DFT results

In0.8125Ga0.1875As0.0625P0.9375/In0.8125Ga0.1875As0.1875P0.8125 heterojunction, strained to InP (001) | HSE06 + SOC | conduction band offset ΔEc (positive if lower in In0.8125Ga0.1875As0.0625P0.9375) -0.086 eV | valence band offset ΔEv (positive if lower in In0.8125Ga0.1875As0.1875P0.8125) -0.038 eV | computed Eg(In0.8125Ga0.1875As0.0625P0.9375) 1.317 eV | computed Eg(In0.8125Ga0.1875As0.1875P0.8125) 1.194 eV
InAs0.875Sb0.125/AlSb on AlSb(001) | HSE06 + SOC | conduction band offset ΔEc (positive if lower in InAs0.875Sb0.125) 1.456 eV | valence band offset ΔEv (positive if lower in AlSb) -0.015 eV | computed Eg(InAs0.875Sb0.125) 0.102 eV | computed Eg(AlSb) 1.543 eV
ZnSe0.375Te0.625/Zn0.4375Mg0.5625Se heterojunction, strained to InP (001) | HSE06 + SOC | conduction band offset ΔEc (positive if lower in ZnSe0.375Te0.625) -0.120 eV | valence band offset ΔEv (positive if lower in Zn0.4375Mg0.5625Se) 1.107 eV | computed Eg(ZnSe0.375Te0.625) 1.857 eV | computed Eg(Zn0.4375Mg0.5625Se) 2.843 eV
β-Al0.75Ga1.25O3/β-Al0.5Ga1.5O3 heterojunction, strained to β-AlGaO3 (001) | a dielectric-dependent hybrid + SOC | conduction band offset ΔEc (positive if lower in β-Al0.75Ga1.25O3) -0.241 eV | computed Eg(β-Al0.75Ga1.25O3) 5.994 eV | computed Eg(β-Al0.5Ga1.5O3) 5.659 eV